With the study of doping limits (r²SCAN, against HSE06's band edges), we obtain for NaLi5Ga7AlSb2Te12 in P1 a p-type Fermi-level pinning energy above the valence-band maximum of 0.68 eV, an n-type Fermi-level limit below EC of 0.70 eV and a lower of the n-type and p-type doping limits of 0.68 eV.
Calculations on BaY3Pt4 in Pmmn, #59 with DFT (r2SCAN) yield a ΔHf of -1.2 eV per atom.
With DFT (r2SCAN), we obtain for a dilute Cu solute in Ta4CrSi3 in I4/mcm a solution energy of Cu of 0.72 eV, an enthalpy of solution of Cu at saturation of 0.86 eV, a lattice volume change per dissolved copper atom of 0.0 Å3 and a ΔH_sol(saturation) − ΔH_sol(elemental reference) of 0.14 eV.
Calculations on LiCuO2 in Pnma, #62 with hybrid DFT (HSE06) yield a calculated direct band gap of 2.87 eV.